First-principles data

| crystal | system | theory | remark | reaction energy (each species adsorbed separately) [eV] |
|---|---|---|---|---|
| cyclo[C(C)CHCHCHCH]_ads → cyclo[C(C)CCHCHCH]_ads + H_ads at the ruthenium (0001) surface | - | RPBE//rev-vdW-DF2 | not checked against measurements | 0.34 |
| reaction Mo(PhEt)2* + O* → Mo(cyclo[C(CHCH3)CHCHCHCHCH])(PhEt)* + OH* on Mo(321) | PhEt: ethylbenzene | RPBE//rev-vdW-DF2 | this method puts whole depositions too far uphill; close to its periodic image, so may depend on the cell's size | 0.56 |